Computed values

Formula  Case  Functional  Remark  Electrostatic potential step at s = 0.31 Å (vacuum above minus below) [V]  Electrostatic potential step at s = 0.6 Å (vacuum above minus below) [V]  Electrostatic potential step at s = 0.91 Å (vacuum above minus below) [V]  Electrostatic potential step at s = 1.2 Å (vacuum above minus below) [V]  Electrostatic potential step at s = 1.52 Å (vacuum above minus below) [V]  Electrostatic potential step at s = 1.81 Å (vacuum above minus below) [V]
α-In2Se3-like monolayer Ga2S3  at +1% biaxial strain, uniform polarization reversal at fixed lattice, starting with the fourfold metal below and sixfold above, s is the path length over all atoms  r2SCAN+rVV10  not checked against measurements  -1.52  -1.39  -1.12  -0.87  -0.54  -0.26